PBE predicts that double perovskite Ba2YNbO6 has a lowest q = 0 optical phonon frequency ν_opt (minus sign if imaginary) of -89.52 cm⁻¹.
PBEsol predicts that Zn2GaSc3O8 [Cm] has a hole eff. mass (directional harmonic avg.) of 1.166 m0.
HSE06@PBE predicts that WSeTe [P-3m1, No. 164] has a calculated min. direct gap of 1.839 eV.
PBEsol predicts that CsCl-type ScAl has a bulk modulus B of 81 GPa.